## pristine α-Al2O3(0001), surface Al atom (bonded to 3 O, and to N of the adsorbate; 0.4 Å above the adsorbate-free surface's top heavy atom; one of 2 alike) beside the adsorbed product of the step Hf(NEtMe)4 → Hf(NEtMe)3* + NEtMe*, areal coverage of 0.73 per square nanometer
HSE06 ΔSCF on r2SCAN+rVV10 geometries results
remark: its lab check passed, but had no case like this; the product may have lower forms
XPS chemical shift of Al 2p3/2 from the substrate component: -0.51 eV